Simulation summary

AlP (F-43m) with Se replacing 3.12% of the P atoms (7.6×10²⁰ cm⁻³), non-SOC calculation, ordered array of neutral impurities, host at its undoped r2SCAN lattice constants | r2SCAN (remark: the same calculation in HSE06 missed its lab check) | optical effective mass m*_opt from rigidly filling the undoped host's conduction band with as many electrons: 0.422 m_0 | ħω_p (unscreened, undoped host in the RBA, equal electron density): 1.58 eV
F-43m AlAs with [Te_As] = 1.4×10²¹ cm⁻³ (6.25% of As sites), non-SOC calculation, ordered array of neutral impurities, host at its undoped r2SCAN lattice constants | LAK on r2SCAN geometries (remark: the same calculation in HSE06 missed its lab check) | optical effective mass m*_opt from rigidly filling the undoped host's conduction band with as many electrons: 0.461 m_0 | ħω_p (unscreened, undoped host in the RBA, equal electron density): 2.02 eV
magnesium-doped InAlP2 (P-4m2) with [Mg_In] = 1.4×10²¹ cm⁻³ (12.5% of that sublattice), long-range-ordered alloy, regularly spaced neutral dopants, constrained to the pristine r2SCAN cell, no SO coupling | HSE06 on r2SCAN geometries (remark: this method missed its lab check) | optical effective mass of the undoped host at the same hole concentration in the rigid-band approximation: 0.667 m_0 | unscreened plasma frequency ħω_p (rigid-band model of the undoped host, same hole density): 1.68 eV
2H-WSe2 (P63/mmc) with Sb on 2.08% of the Se sites (6.7×10²⁰ cm⁻³), bulk layered crystal, periodic array of neutral dopants, at the undoped r2SCAN+rVV10 lattice, no spin-orbit coupling | HSE06 on r2SCAN+rVV10 geometries (remark: this method missed its lab check) | optical effective mass of the undoped host at the same hole concentration in the rigid-band approximation: 0.778 m_0 | unscreened plasma frequency ħω_p (rigid-band model of the undoped host, same hole density): 1.09 eV
InAlP2 (P-4m2) with Be on 6.25% of the Al sites (6.8×10²⁰ cm⁻³), ordered alloy, periodic array of neutral dopants, at the undoped r2SCAN lattice, no spin-orbit coupling | r2SCAN (remark: the same calculation in HSE06 missed its lab check) | optical effective mass of the undoped host at the same hole concentration in the rigid-band approximation: 0.661 m_0 | unscreened plasma frequency ħω_p (rigid-band model of the undoped host, same hole density): 1.19 eV
HfS2 (P-3m1) with Br on 5.56% of the S sites (1.7×10²¹ cm⁻³), bulk layered crystal, periodic array of neutral dopants, at the undoped r2SCAN+rVV10 lattice, no spin-orbit coupling | r2SCAN on r2SCAN+rVV10 geometries (remark: the same calculation in HSE06 missed its lab check) | optical effective mass m*_opt from rigidly filling the undoped host's conduction band with as many electrons: 0.721 m_0 | ħω_p (unscreened, undoped host in the RBA, equal electron density): 1.78 eV
anatase TiO2 (I41/amd) with a 3.12% Cl fraction on the O sublattice (1.8×10²¹ cm⁻³), neutral dopants in periodic images, cell of undoped host at r2SCAN, Cs, no SOC | HSE06 on r2SCAN geometries (remark: this method missed its lab check) | optical effective mass m*_opt from rigidly filling the undoped host's conduction band with as many electrons: 1.01 m_0 | ħω_p (unscreened, undoped host in the RBA, equal electron density): 1.58 eV